CuCo in P-3m1 / r2SCAN / magnetic moment: 0.92 μ_B/atom
Cr3WV4N4 in Amm2, keeping the Nb4WCr3N4 lattice / r2SCAN / density of states within about 0.4 eV of the Fermi energy: 0.647 states/eV per atom